Computed values

| Compound | Space group | Method | Result |
|---|---|---|---|
| CaNiC₂O₆ | #148 | r2SCAN+U | calculated smallest direct gap 4.44 eV |
| Cr₄GeS₈ | #216 | DFT-r2SCAN | largest local moment 2.71 μB; saturation magnetization 0.00 T; min(E_non-FM) − EFM -11 meV per magnetic atom |
| MoFeP | P-62m | DFT-PBE | volume 12 A^3/atom |
| OsSbAs | #14 | HSE06 with spin-orbit coupling | HSE06 band-gap energy (SOC included) 0.97 eV; VB-edge spin splitting Δv from HSE06 0.000 meV; VBM Rashba splitting coefficient calculated with HSE06 0.00 eV Å; HSE06 spin-splitting energy ΔE at the CBM 0.000 meV; Rashba spin-orbit coupling parameter at the bottom of the conduction band in HSE06 0.00 eV Å; HSE06 VBM valley splitting 0.000 meV |
| TiMgO₂ | #8 | r2SCANh | calculated smallest direct gap 1.23 eV; ρ 4.53 g/cc |
| AgAsF6 | R-3m | DD-r2SCANH with spin-orbit coupling | excess of the smallest direct bandgap over the fundamental bandgap at the DD-r2SCANH level 0.01 eV |
| EuAu2Al2 | I4/mmm | DFT-r2SCAN | volume 21 A^3/atom |
| Fe₂Mn₅S₈ | #81 | r2SCAN+rVV10 | volume 21 A^3/atom |